Computed values

| compound | system | functional | remark | result |
|---|---|---|---|---|
| reaction Al(EtCp)I2* → AlI2* + (EtCp)* on Al/Co-terminated CoAl(110) | - | harmonic transition-state theory on RPBE//rev-vdW-DF2 | the program warned about an electronic state; the barrier may be far too high, as the path may not begin at the reactant's lowest pose | log10 of the reaction probability per collision from the gas (300 °C) -3.1 |
| gaseous CF | name: carbon monofluoride | ωB97X-D3(BJ) | - | C-F distance 1.274 Å |